Simulation summary

Q: What does r2SCAN+rVV10 give for a (001)-oriented LaSbTe surface (space group P4/nmm) (terminated by Te over La)?
A: The work function Φ is 5.53 eV.

Q: What does r2SCAN give for a (110)-oriented copper ditelluride surface (space group Pa-3) (terminated by a half-occupied layer of Te over CuTe, Te and CuTe)?
A: The work function Φ is 5.01 eV.